Relaxed structures from a DFT study of N on C's site at the Lomer edge dislocation in C (Fd-3m)

They can include metastable forms and reference structures, such as a clean host or a free molecule. Learned potentials proposed many of the starting structures, and made any amorphous part.

The defect in the dipole's cell (C559N, charge +1), relaxed in r2SCAN:
560
Lattice="12.608 -12.6352 -1.2587 12.6073 12.6352 1.2585 0 0 10.0687" pbc="T T T"
C 12.602 -11.274 -0.001
C 13.978 -10.379 -0.001
C 11.465 -10.334 -0.001
C 12.908 -7.666 -0.001
C 15.446 -7.687 -0.001
C 7.975 -7.564 -0.001
C 10.436 -7.63 -0.001
C 11.687 -6.757 -0.001
C 14.19 -6.77 -0.001
C 16.753 -6.781 -0.001
C 6.722 -6.731 -0.001
C 9.224 -6.739 -0.001
C 5.481 -4.229 -0.001
C 7.963 -4.229 -0.001
C 10.399 -4.131 -0.001
C 12.866 -4.07 -0.001
C 15.412 -4.032 -0.001
C 18.017 -3.97 -0.001
C 20.642 -3.97 -0.001
C 6.722 -3.431 -0.001
C 4.309 -3.303 -0.001
C 9.135 -3.303 -0.001
C 11.558 -3.19 -0.001
C 14.064 -3.148 -0.001
C 16.65 -3.087 -0.001
C 22.009 -3.088 -0.001
C 19.329 -2.998 -0.001
C 5.922 -0.847 -0.001
C 7.522 -0.846 -0.001
C 0.979 -0.473 0
C 3.493 -0.545 -0.001
C 9.95 -0.545 -0.001
C 12.464 -0.473 -0.001
C 14.999 -0.424 0
C 23.66 -0.424 0
C 17.605 -0.309 0.002
C 21.053 -0.309 0.002
C 12.463 -12.16 1.258
C 14.064 -9.485 1.258
C 11.558 -9.443 1.258
C 12.867 -8.562 1.258
C 15.412 -8.6 1.258
C 10.401 -8.5 1.258
C 6.722 -5.897 1.258
C 9.222 -5.892 1.258
C 11.686 -5.874 1.258
C 14.19 -5.862 1.258
C 16.753 -5.852 1.258
C 19.329 -5.846 1.258
C 5.468 -5.064 1.258
C 7.975 -5.064 1.258
C 10.435 -5.001 1.258
C 12.908 -4.966 1.258
C 15.446 -4.945 1.258
C 18.035 -4.904 1.258
C 6.722 -2.623 1.258
C 4.375 -2.437 1.258
C 9.068 -2.437 1.258
C 11.468 -2.297 1.258
C 13.979 -2.253 1.258
C 16.582 -2.183 1.258
C 22.077 -2.183 1.258
C 19.33 -2.075 1.258
C 5.636 -1.673 1.258
C 7.808 -1.673 1.258
C 3.313 -1.433 1.258
C 10.13 -1.433 1.258
C 12.605 -1.359 1.258
C 15.14 -1.308 1.258
C 23.518 -1.308 1.258
C 17.776 -1.188 1.258
C 20.883 -1.188 1.258
C 5.166 1.19 1.258
C 8.277 1.19 1.258
C 2.531 1.31 1.258
C 10.912 1.31 1.258
C 13.449 1.361 1.258
C 15.928 1.433 1.258
C 22.731 1.433 1.258
C 18.244 1.676 1.258
C 20.415 1.676 1.258
C 6.721 2.076 1.258
C 3.974 2.186 1.258
C 9.469 2.186 1.258
C 12.073 2.256 1.258
C 14.586 2.301 1.258
C 16.987 2.447 1.258
C 21.672 2.447 1.258
N 19.329 2.621 1.258
C 5.426 4.906 1.258
C 8.016 4.906 1.258
C 10.605 4.948 1.258
C 13.143 4.969 1.258
C 15.615 5.005 1.258
C 18.076 5.071 1.258
C 6.721 5.848 1.258
C 9.298 5.854 1.258
C 11.861 5.865 1.258
C 14.364 5.878 1.258
C 16.827 5.896 1.258
C 15.652 8.504 1.258
C 10.639 8.603 1.258
C 13.185 8.566 1.258
C 14.492 9.446 1.258
C 11.986 9.487 1.258
C 12.606 -11.273 2.516
C 13.979 -10.38 2.516
C 11.469 -10.335 2.517
C 12.908 -7.666 2.517
C 15.446 -7.688 2.516
C 7.972 -7.568 2.517
C 10.435 -7.631 2.517
C 11.687 -6.757 2.516
C 14.19 -6.77 2.516
C 16.753 -6.781 2.516
C 6.722 -6.733 2.516
C 9.223 -6.741 2.515
C 5.481 -4.229 2.517
C 7.963 -4.229 2.517
C 10.399 -4.131 2.517
C 12.866 -4.07 2.517
C 15.412 -4.032 2.516
C 18.017 -3.97 2.516
C 20.642 -3.97 2.516
C 6.722 -3.431 2.517
C 4.309 -3.303 2.517
C 9.134 -3.303 2.517
C 11.558 -3.19 2.517
C 14.064 -3.148 2.516
C 16.65 -3.087 2.516
C 22.009 -3.088 2.516
C 19.329 -2.998 2.517
C 5.922 -0.847 2.517
C 7.521 -0.846 2.517
C 0.979 -0.473 2.517
C 3.493 -0.546 2.517
C 9.95 -0.545 2.517
C 12.464 -0.473 2.516
C 14.999 -0.424 2.516
C 23.66 -0.424 2.516
C 17.605 -0.309 2.514
C 21.053 -0.309 2.514
C 4.998 0.313 2.517
C 8.445 0.313 2.517
C 2.39 0.426 2.517
C 11.053 0.426 2.517
C 13.588 0.475 2.517
C 16.102 0.548 2.517
C 22.556 0.548 2.517
C 18.533 0.852 2.52
C 20.126 0.852 2.52
C 6.721 2.999 2.517
C 4.041 3.09 2.517
C 9.402 3.09 2.517
C 11.987 3.15 2.517
C 14.493 3.192 2.517
C 16.915 3.306 2.519
C 21.744 3.306 2.519
C 19.329 3.442 2.525
C 5.409 3.972 2.517
C 8.034 3.972 2.517
C 10.639 4.035 2.516
C 13.184 4.073 2.516
C 15.651 4.135 2.516
C 18.086 4.23 2.51
C 20.573 4.23 2.51
C 16.828 6.743 2.516
C 9.298 6.783 2.517
C 11.861 6.773 2.517
C 14.365 6.761 2.517
C 15.615 7.634 2.516
C 8.016 7.731 2.517
C 10.605 7.69 2.517
C 13.142 7.669 2.516
C 14.583 10.338 2.517
C 12.072 10.382 2.517
C 13.445 11.276 2.517
C 12.465 -12.16 3.775
C 14.065 -9.485 3.775
C 11.559 -9.443 3.775
C 12.867 -8.563 3.775
C 15.412 -8.6 3.775
C 10.4 -8.501 3.775
C 6.722 -5.898 3.775
C 9.222 -5.894 3.775
C 11.686 -5.875 3.775
C 14.19 -5.862 3.775
C 16.753 -5.852 3.775
C 19.329 -5.846 3.775
C 5.468 -5.065 3.775
C 7.975 -5.065 3.775
C 10.435 -5.002 3.775
C 12.908 -4.966 3.775
C 15.446 -4.945 3.775
C 18.035 -4.904 3.775
C 6.722 -2.623 3.775
C 4.375 -2.437 3.775
C 9.068 -2.437 3.775
C 11.468 -2.297 3.775
C 13.979 -2.253 3.775
C 16.583 -2.182 3.774
C 22.076 -2.182 3.774
C 19.33 -2.073 3.775
C 5.636 -1.674 3.775
C 7.808 -1.674 3.775
C 3.313 -1.433 3.775
C 10.13 -1.433 3.775
C 12.605 -1.359 3.775
C 15.14 -1.308 3.775
C 23.518 -1.308 3.775
C 17.777 -1.186 3.775
C 20.882 -1.186 3.775
C 5.166 1.19 3.775
C 8.277 1.19 3.775
C 2.532 1.311 3.775
C 10.911 1.311 3.775
C 13.446 1.362 3.775
C 15.919 1.435 3.776
C 22.739 1.435 3.776
C 18.241 1.676 3.778
C 20.418 1.677 3.778
C 6.721 2.075 3.775
C 3.975 2.186 3.775
C 9.468 2.186 3.775
C 12.072 2.256 3.775
C 14.582 2.3 3.775
C 16.981 2.44 3.777
C 21.678 2.44 3.777
C 19.329 2.621 3.775
C 5.426 4.906 3.775
C 8.016 4.906 3.775
C 10.605 4.948 3.775
C 13.143 4.969 3.775
C 15.616 5.004 3.775
C 18.079 5.067 3.776
C 6.721 5.848 3.775
C 9.298 5.854 3.775
C 11.861 5.865 3.775
C 14.364 5.878 3.775
C 16.828 5.894 3.773
C 15.652 8.504 3.775
C 10.639 8.603 3.775
C 13.185 8.566 3.775
C 14.492 9.445 3.775
C 11.986 9.487 3.775
C 12.606 -11.273 5.034
C 13.98 -10.38 5.034
C 11.469 -10.336 5.034
C 12.908 -7.666 5.034
C 15.446 -7.687 5.034
C 7.975 -7.566 5.034
C 10.436 -7.631 5.034
C 11.687 -6.758 5.034
C 14.19 -6.77 5.034
C 16.753 -6.781 5.034
C 6.722 -6.733 5.034
C 9.223 -6.74 5.034
C 5.481 -4.23 5.034
C 7.963 -4.23 5.034
C 10.398 -4.132 5.034
C 12.866 -4.07 5.034
C 15.412 -4.032 5.033
C 18.017 -3.97 5.033
C 20.642 -3.97 5.033
C 6.722 -3.432 5.034
C 4.309 -3.303 5.034
C 9.134 -3.303 5.034
C 11.558 -3.19 5.034
C 14.064 -3.148 5.034
C 16.65 -3.087 5.033
C 22.009 -3.087 5.033
C 19.329 -2.997 5.034
C 5.922 -0.847 5.034
C 7.521 -0.847 5.034
C 0.98 -0.473 5.034
C 3.494 -0.546 5.034
C 9.95 -0.545 5.034
C 12.463 -0.473 5.034
C 14.998 -0.424 5.034
C 23.661 -0.424 5.034
C 17.606 -0.311 5.034
C 21.053 -0.311 5.034
C 4.999 0.313 5.034
C 8.444 0.313 5.034
C 2.391 0.426 5.034
C 11.052 0.426 5.034
C 13.586 0.475 5.034
C 16.1 0.548 5.034
C 22.558 0.548 5.034
C 18.529 0.848 5.035
C 20.13 0.848 5.035
C 6.721 2.999 5.034
C 4.041 3.09 5.034
C 9.402 3.09 5.034
C 11.987 3.15 5.034
C 14.492 3.192 5.034
C 16.915 3.306 5.035
C 21.743 3.306 5.034
C 19.329 3.438 5.034
C 5.409 3.972 5.034
C 8.034 3.972 5.034
C 10.639 4.035 5.034
C 13.184 4.073 5.034
C 15.651 4.134 5.034
C 18.088 4.232 5.034
C 20.571 4.232 5.034
C 16.829 6.742 5.033
C 9.298 6.783 5.034
C 11.861 6.773 5.034
C 14.365 6.761 5.034
C 15.616 7.633 5.033
C 8.016 7.731 5.034
C 10.605 7.69 5.034
C 13.143 7.669 5.034
C 14.583 10.338 5.034
C 12.072 10.382 5.034
C 13.446 11.276 5.034
C 12.465 -12.16 6.292
C 14.065 -9.485 6.292
C 11.559 -9.443 6.292
C 12.867 -8.563 6.292
C 15.412 -8.6 6.292
C 10.4 -8.501 6.292
C 6.722 -5.898 6.292
C 9.222 -5.894 6.293
C 11.686 -5.875 6.292
C 14.19 -5.862 6.292
C 16.753 -5.852 6.292
C 19.329 -5.846 6.292
C 5.468 -5.065 6.293
C 7.975 -5.065 6.292
C 10.435 -5.002 6.293
C 12.908 -4.966 6.292
C 15.446 -4.945 6.292
C 18.035 -4.904 6.292
C 6.722 -2.623 6.292
C 4.375 -2.437 6.292
C 9.068 -2.437 6.292
C 11.468 -2.297 6.292
C 13.979 -2.253 6.292
C 16.582 -2.183 6.292
C 22.076 -2.183 6.292
C 19.33 -2.073 6.292
C 5.636 -1.674 6.292
C 7.808 -1.674 6.292
C 3.313 -1.433 6.292
C 10.13 -1.433 6.292
C 12.605 -1.36 6.292
C 15.14 -1.308 6.292
C 23.519 -1.308 6.292
C 17.775 -1.188 6.292
C 20.884 -1.188 6.292
C 5.167 1.19 6.292
C 8.277 1.19 6.292
C 2.532 1.311 6.292
C 10.911 1.311 6.292
C 13.445 1.362 6.292
C 15.919 1.436 6.292
C 22.739 1.436 6.292
C 18.242 1.677 6.292
C 20.416 1.677 6.292
C 6.721 2.075 6.292
C 3.975 2.186 6.292
C 9.468 2.186 6.292
C 12.072 2.256 6.292
C 14.582 2.3 6.292
C 16.982 2.439 6.292
C 21.677 2.439 6.292
C 19.329 2.624 6.292
C 5.427 4.906 6.292
C 8.016 4.906 6.292
C 10.605 4.948 6.292
C 13.143 4.969 6.292
C 15.615 5.005 6.292
C 18.076 5.069 6.292
C 6.721 5.849 6.292
C 9.298 5.854 6.292
C 11.861 5.865 6.292
C 14.364 5.878 6.292
C 16.828 5.895 6.292
C 15.653 8.503 6.292
C 10.639 8.603 6.292
C 13.185 8.565 6.292
C 14.493 9.445 6.292
C 11.986 9.488 6.292
C 7.972 -7.568 7.55
C 18.529 0.848 7.549
C 20.129 0.848 7.549
C 16.915 3.306 7.55
C 21.743 3.306 7.55
C 12.606 -11.273 7.551
C 13.979 -10.38 7.551
C 11.469 -10.335 7.551
C 12.908 -7.666 7.551
C 15.446 -7.687 7.551
C 10.435 -7.631 7.551
C 11.687 -6.757 7.551
C 14.19 -6.77 7.551
C 16.753 -6.781 7.551
C 6.722 -6.733 7.551
C 9.223 -6.741 7.553
C 5.481 -4.229 7.551
C 7.963 -4.229 7.551
C 10.399 -4.131 7.551
C 12.866 -4.069 7.551
C 15.412 -4.032 7.551
C 18.017 -3.97 7.551
C 20.642 -3.97 7.551
C 6.722 -3.431 7.551
C 4.309 -3.303 7.551
C 9.134 -3.303 7.551
C 11.558 -3.19 7.551
C 14.064 -3.148 7.551
C 16.65 -3.087 7.551
C 22.009 -3.087 7.551
C 19.329 -2.997 7.551
C 5.922 -0.847 7.551
C 7.521 -0.846 7.551
C 0.98 -0.473 7.551
C 3.494 -0.546 7.551
C 9.95 -0.545 7.551
C 12.464 -0.473 7.551
C 14.998 -0.424 7.551
C 23.661 -0.424 7.551
C 17.606 -0.311 7.551
C 21.053 -0.311 7.55
C 4.999 0.313 7.551
C 8.444 0.313 7.551
C 2.391 0.426 7.551
C 11.052 0.426 7.551
C 13.586 0.475 7.551
C 16.1 0.548 7.55
C 22.558 0.548 7.55
C 6.721 2.999 7.551
C 4.041 3.09 7.551
C 9.402 3.09 7.551
C 11.987 3.15 7.551
C 14.492 3.192 7.551
C 19.329 3.437 7.55
C 5.409 3.972 7.551
C 8.034 3.972 7.551
C 10.639 4.035 7.551
C 13.184 4.073 7.551
C 15.651 4.134 7.551
C 18.088 4.232 7.55
C 20.571 4.232 7.55
C 16.829 6.742 7.551
C 9.298 6.784 7.551
C 11.861 6.773 7.551
C 14.365 6.761 7.551
C 15.616 7.633 7.551
C 8.016 7.732 7.551
C 10.605 7.691 7.551
C 13.143 7.669 7.551
C 14.583 10.338 7.551
C 12.072 10.382 7.551
C 13.446 11.276 7.551
C 12.463 -12.16 8.809
C 14.064 -9.485 8.809
C 11.558 -9.443 8.809
C 12.867 -8.562 8.809
C 15.412 -8.6 8.809
C 10.401 -8.5 8.81
C 6.722 -5.897 8.809
C 9.223 -5.892 8.81
C 11.686 -5.874 8.809
C 14.19 -5.862 8.809
C 16.753 -5.852 8.809
C 19.329 -5.846 8.809
C 5.468 -5.064 8.809
C 7.975 -5.064 8.809
C 10.435 -5.001 8.809
C 12.908 -4.966 8.809
C 15.446 -4.945 8.809
C 18.035 -4.904 8.809
C 6.722 -2.623 8.809
C 4.375 -2.437 8.809
C 9.068 -2.437 8.809
C 11.468 -2.297 8.809
C 13.979 -2.253 8.81
C 16.583 -2.182 8.81
C 22.076 -2.182 8.81
C 19.33 -2.073 8.81
C 5.636 -1.673 8.809
C 7.808 -1.673 8.809
C 3.313 -1.433 8.81
C 10.13 -1.433 8.809
C 12.605 -1.359 8.809
C 15.14 -1.308 8.809
C 23.518 -1.308 8.809
C 17.777 -1.186 8.809
C 20.882 -1.186 8.809
C 5.166 1.19 8.809
C 8.277 1.19 8.809
C 2.532 1.311 8.809
C 10.911 1.311 8.809
C 13.446 1.362 8.809
C 15.919 1.435 8.809
C 22.739 1.435 8.809
C 18.24 1.677 8.806
C 20.418 1.677 8.806
C 6.721 2.076 8.809
C 3.975 2.186 8.809
C 9.468 2.186 8.809
C 12.072 2.256 8.809
C 14.582 2.3 8.809
C 16.981 2.44 8.808
C 21.678 2.44 8.808
C 19.329 2.621 8.809
C 5.427 4.906 8.809
C 8.016 4.906 8.809
C 10.605 4.948 8.809
C 13.143 4.969 8.809
C 15.616 5.004 8.809
C 18.079 5.067 8.808
C 6.721 5.849 8.809
C 9.298 5.854 8.809
C 11.861 5.865 8.81
C 14.364 5.878 8.81
C 16.828 5.894 8.811
C 15.652 8.504 8.809
C 10.639 8.603 8.81
C 13.185 8.566 8.809
C 14.492 9.445 8.809
C 11.986 9.488 8.81
C 4.998 0.313 10.068
C 8.445 0.313 10.068
C 2.39 0.426 10.068
C 11.053 0.427 10.068
C 13.588 0.475 10.068
C 16.102 0.548 10.067
C 22.556 0.548 10.067
C 18.533 0.852 10.065
C 20.126 0.852 10.065
C 6.721 2.999 10.068
C 4.041 3.09 10.068
C 9.402 3.09 10.068
C 11.987 3.15 10.068
C 14.493 3.192 10.068
C 16.915 3.306 10.066
C 21.744 3.306 10.066
C 19.329 3.442 10.059
C 5.409 3.972 10.068
C 8.034 3.972 10.068
C 10.639 4.035 10.068
C 13.184 4.073 10.068
C 15.651 4.135 10.068
C 18.086 4.23 10.074
C 20.573 4.23 10.074
C 16.828 6.743 10.068
C 9.298 6.783 10.068
C 11.861 6.773 10.068
C 14.365 6.761 10.068
C 15.615 7.634 10.068
C 8.016 7.731 10.068
C 10.605 7.69 10.068
C 13.142 7.669 10.068
C 14.583 10.338 10.068
C 12.072 10.382 10.068
C 13.445 11.276 10.068
